Simulation summary

trigonal SnReSSe3 (#156), (0001)-plane biaxial strain: -3% by PBE+D3(BJ) (remark: doubtful) => out-of-plane strain normal to (0001) 3.682 %
LiMgP (P4/nmm) by PBEsol => reciprocal of the direction-averaged inverse hole effective mass 0.555 mₑ
3C-SiC (F-43m), +2% biaxial strain in the (111) plane by GW (G₀W₀@PBE) => computed min. direct gap 5.397 eV [experiment: unstrained SiC (cubic, F-43m): smallest direct gap 6.0 eV (300 K)]
GeSc2Se4, 2D slab, -0.75% in-plane biaxial strain by rev-vdW-DF2 => ΔE vs. the undeformed cell 1.023 meV atom⁻¹, average in-plane stress (tensile positive) -1.124 N/m